WCl5 adsorbed on GaN(0001), with OH on three in four of the top Ga atoms and H2O on the rest, coverage 0.95 per nm², intact by r2SCAN+rVV10 (remark: not checked against measurements; the slab has an unscreened polarization field; the surface is metastable, as it has a lower form; at best metastable, as a reacted form is lower in r2SCAN+rVV10; a bond of the surface opens) -> adsorption energy E_ads (negative = exothermic) -2.11 eV
AlH3(N(CH3)3) adsorbed on Al/Co-terminated CoAl(110) precovered with 6.6 Cl per nm², periodic surface cell of 0.91 square nanometres by r2SCAN+rVV10//rev-vdW-DF2 (remark: the same calculation in rev-vdW-DF2 missed its lab check on clean surfaces; the layer rearranges into a higher form than its reference, and a lower one may exist; the slab's lower magnetic state isn't used) -> E_ads (negative if bound) -3.08 eV
chd adsorbed on Mo(110) precovered with 3.6 PF3 per nm², 1.12 nm² cell, chd: 1,3-cyclohexadiene by RPBE//rev-vdW-DF2 (remark: the same calculation in rev-vdW-DF2 missed its lab check on clean surfaces) -> E_ads (negative if bound) -0.60 eV, adsorption energy relative to that on the clean surface (positive = destabilized) 0.40 eV
SiH4 adsorbed on Rh(211) precovered with 1.7 hfac per nm², 1.78 nm² cell, hfac: hexafluoroacetylacetonate by RPBE//rev-vdW-DF2 (remark: the same calculation in rev-vdW-DF2 missed its lab check on clean surfaces; an adsorbed state may be short-lived; only a state on top of the layer, and a chemisorbed one may have been missed; it may split as it lands; the layer has a lower arrangement that the search missed) -> E_ads (negative if bound) 0.12 eV